1. In2 Ta9 Tl1 W6 (No. 63): r²SCAN density 15.51 g/cm³, energy above competing phases 29 meV/atom, cohesive energy 7.06 eV/atom, states at Fermi level 0.76 per eV per atom
2. Cu2 O4 V1 (No. 141): r²SCAN density 5.14 g/cm³, energy above competing phases -3 meV/atom, cohesive energy 5.00 eV/atom, states at Fermi level 0.33 per eV per atom
3. Al1 Ca1 Nd1 O4 (No. 62): r²SCAN density 4.47 g/cm³, energy above competing phases 34 meV/atom [measured: Al1 Ca1 Nd1 O4 (K2NiF4 type, I4/mmm): density = 5.52 g/cm³]
4. Ag1 Pt8 (No. 162): r²SCAN density 19.94 g/cm³, energy above competing phases 36 meV/atom, cohesive energy 5.35 eV/atom, states at Fermi level 1.44 per eV per atom